Formula	System	Method	Remark	E_seg relative to the same defect in bulk IrAl (negative = bound) [eV]
diffusion of the pair of substitutional Ag and a vacancy on Al sites along the Σ3 (112)[1-10] symmetric tilt grain boundary in CsCl-type IrAl	-	DFT-PBEsol	not checked against measurements	-0.24
diffusion of the Ir self-interstitial along the coincidence interface of IrAl(110) with O-terminated α-quartz SiO2(0001)	10:6 lattice match, 0° rotation, strains of 1.4% and -0.6% in SiO2	DFT-r2SCAN	this method missed its lab check; an idealized interface; metastable, as the host can rebuild around the defect	-6.78